First-principles data

1. AlB2-type ZrB₂, -1% biaxial strain in the (10-10) plane: r2SCAN meta-GGA D(E) averaged from about 0.2 eV below to about 0.2 eV above EF 0.098 states/eV per atom, E_strained − E_unstrained 3.997 meV per atom, average in-plane stress (tensile positive) -6.341 GPa
2. V6AlGa (Pm-3): HSE06 hybrid DFT D(E) averaged from about 0.2 eV below to about 0.2 eV above EF 1.253 states/eV per atom
3. orthorhombic AlGaZn₂Sc (Imm2): r2SCAN meta-GGA D(E) averaged from about 0.2 eV below to about 0.2 eV above EF 0.228 states/eV per atom, VRH shear modulus G 55.02 GPa, VRH-averaged elastic modulus E 137.3 GPa, νH 0.248, longitudinal acoustic velocity (polycrystalline average) 5.535 km s⁻¹, aggregate shear-wave velocity VS 3.204 km s⁻¹
4. cubic Pt₃Nb (Pm3̄m): AM05 D(E) averaged from about 0.2 eV below to about 0.2 eV above EF 1.345 states/eV per atom, avg. Fermi velocity vF 2.552 10⁵ m/s